First-principles data

formula & system & method & remark & stable charge q between the valence and conduction band edges of a-InGa$_3$Zn$_2$O$_8$ [e] \\
\hline
oxygen vacancy (V_O) close to the interface between amorphous Al$_2$O$_3$ and amorphous InGa$_3$Zn$_2$O$_8$ & mixed Al/Ga coordination (2 Al, 1 Ga), 1.2 Å inside a-Al$_2$O$_3$ from interface 1 & DFT-HSE06 & one site in one model; shallow levels aren't counted; a nearby site is lower; a lower state of another sort isn't counted; includes a wider rearrangement of the stack; a lower structure may be missing & 2 \\